Calculated properties

We ran GGA-PBE on Hf2NbTe2 (I4/mmm) and found that its volume is 25 Å^3/atom.